compound & symmetry & theory & result \\
\hline
CeNi4Ga & Cmmm & DFT (PBEsol) & cell volume per atom 14 A^3/atom \\
WSI$_{4}$ & I4 & r²SCAN+D4 & net magnetic moment μ 0.0 μB/atom \\
CsNO3 & Pmmn & r²SCAN+rVV10 & energy relative to the most stable decomposition products -148 meV/atom \\
NaAuSe & Pnma & r²SCAN+rVV10 & theoretical density 6.93 g cm⁻³; energy relative to the most stable decomposition products 27 meV/atom; cohesive energy of the solid 3.22 eV/atom \\
Li2SnGeO4 & Cm & DFT (PBEsol) & ΔE$_{f}$ -1.8 eV/atom \\
LaCo$_{2}$B$_{2}$C & I4/mmm & DFT (r2SCAN) & highest magnetic moment on any atom 1.21 μB; saturation magnetization 0.00 T; magnitude of the spin polarisation of the Fermi-level density of states 0.0 %; ferromagnetic stabilization energy relative to the lowest competing magnetic order -43 meV per magnetic atom \\
Gd$_{2}$SnS$_{5}$ & Pbam & r²SCAN+rVV10 & highest magnetic moment on any atom 6.98 μB; saturation magnetization 0.00 T; ferromagnetic stabilization energy relative to the lowest competing magnetic order -5 meV per magnetic atom \\
Cs2PdI2Cl4 & I4/mmm & DFT (r2SCAN) & net magnetic moment μ 0.0 μB/atom \\
Ca3Ga2Si3O12 & Ia-3d & hybrid DFT (HSE06) & calculated energy band gap 6.4 eV \\
Rb$_{2}$InSn$_{3}$O$_{8}$ & R-3m & phonons alone in r²SCAN, at 300 K & electronic mean free path ℓ at T = 300 K calculated with r²SCAN 13.1 nm \\
ZrPd$_{5}$H$_{3}$ & P4/mmm & a learned potential, which relaxed it where DFT didn't & MLIP-relaxed volume 11.02 A^3/atom; ML-potential formation energy at its own relaxed geometry -0.353 eV/atom; ML-potential energy above competing phases at the potential's own optimised structure 95 meV/atom \\
Na$_{2}$TiO$_{3}$ & C2/m & hybrid DFT (HSE06) & cell volume per atom 11 A^3/atom \\